compound & symmetry & case & theory & remark & result \\
\hline
Pb$_{3}$P$_{2}$Se$_{6}$ & P$\bar{3}$, no. 147 & - & TM & - & calculated band gap E$_{g}$ 0.83 eV \\
La7Pt2Te2 & Imm2 & K substituting for La (3-fold site), 1 in 21 & r2SCAN+SOC & - & electronic density of states near the Fermi level (within about 0.4 eV) 0.969 states/eV per atom \\
Y2ScCu3 & P4/mmm & (101) surface, 12.7 Å film & PBEsol & - & WF 3.40 eV \\
A-type Y$_{2}$O$_{3}$ & - & titanium-on-yttrium substitution ($\mathrm{Ti_{Y}}$), site fraction 1/18 & r2SCAN & - & total spin moment per cell 1 Bohr magnetons; largest atomic spin magnetic moment 0.746 Bohr magnetons \\
LiCaMgSiN$_{3}$ & C2/m, no. 12 & sulfur-on-nitrogen substitution ($\mathrm{S_{N}}$) (4-fold site), site fraction 1/12 & PBEsol & doubtful & total spin moment per cell 0.083 Bohr magnetons; largest atomic spin magnetic moment 0.006 Bohr magnetons \\
ZrTiNbN$_{3}$ & C2/c, no. 15 & (010)-oriented surface, slab thickness = 4.7 Å & HSE12s & - & WF 2.88 eV \\
Ba$_{3}$W$_{2}$O$_{9}$ & R$\bar{3}$c, no. 167 & gadolinium-on-tungsten substitution ($\mathrm{Gd_{W}}$), site fraction 1/4 & HSE06 & doubtful & calculated maximum gap around the Fermi energy 2.428 eV \\
Cs2UO4 & Cmmm & - & HSE06 & - & calculated maximum gap around the Fermi energy 3.913 eV; calculated energy gap between occupied and unoccupied states 3.913 eV \\
Nb$_{4}$AgSnC$_{2}$ & P$\bar{6}$m2, no. 187 & neutral silver-on-tin antisite defect ($\mathrm{Ag_{Sn}}$), 32 atoms per supercell & r2SCAN & - & electronic density of states near the Fermi level (within about 0.4 eV) 0.482 states/eV per atom \\
HfCoGe & Pnma, no. 62 & (001)-oriented surface, slab thickness = 10.7 Å & HSE06 & - & electronic density of states near the Fermi level (within about 0.2 eV) 0.569 states/eV per atom \\
Mg$_{2}$ScSn$_{3}$ & Cmmm, no. 65 & (010)-oriented surface, slab thickness = 7.1 Å & LDA & - & electronic density of states near the Fermi level (within about 0.2 eV) 0.456 states/eV per atom \\
RhCoNiAl & I$\bar{4}$m2, no. 119 & neutral nickel-site vacancy ($\mathrm{V_{Ni}}$), 32 atoms per supercell & r2SCAN & - & electronic density of states near the Fermi level (within about 0.4 eV) 0.696 states/eV per atom; spin polarisation in the vicinity of the Fermi level -52.04 %; largest atomic spin magnetic moment 1.863 Bohr magnetons \\
SrCuAs & P$\bar{6}$m2, no. 187 & (11$\bar{2}$0)-oriented surface, slab thickness = 6.2 Å & HSE06 & - & calculated minimum direct band gap 0.489 eV \\
Mg$_{3}$Ru$_{2}$Ga$_{3}$ & P$\bar{6}$2m, no. 189 & nickel-on-ruthenium substitution ($\mathrm{Ni_{Ru}}$), site fraction 1/6 & mBEEF & doubtful: it includes the strain energy of another functional's geometry & energy of substitution 0.11 eV \\
InGaTe3 & P21/c & (001) surface, 11.0 Å film & MS1 & doubtful: it includes the strain energy of another functional's geometry & surface energy per unit area 0.26 J/m2 \\
In$_{4}$GaAl$_{2}$As$_{7}$ & R3m, no. 160 & - & HSE06 & - & calculated maximum gap around the Fermi energy 0.712 eV; calculated energy gap between occupied and unoccupied states 0.712 eV \\